With r²SCAN, we obtain for tetragonal In8PtLa2 [P4/mmm] a Fermi-level density of states of 0.37 per eV per atom. Calculations on NbBe3 [R-3m] with r²SCAN yield an average partial charge on niobium by Bader partitioning of 0.46 e and an average partial charge on beryllium by Bader partitioning of -0.15 e. With r²SCAN, we obtain for monoclinic Rh2Nb5Ta4 [C2/m] a Ta–Rh nearest-neighbor distance of 2.76 Å, a Nb–Nb nearest-neighbor distance of 2.78 Å and a Ta–Nb nearest-neighbor distance of 2.81 Å. Calculations on rhombohedral PuLa3Cs3O8 [R-3m] with r2SCAN+U yield a magnitude of the Pu spin magnetic moment with spin-orbit coupling of 3.40 μB and a total spin magnetic moment with spin-orbit coupling of 3.85 μB per formula unit.